Calculated properties

crystal	method	remark	reaction energy E_rxn, non-interacting separate adsorbates [eV]
step MoF6* + H* → MoF5* + HF* on Mo3Si(110) with Si termination	optB88-vdW//rev-vdW-DF2	this method puts whole depositions too far uphill	-0.08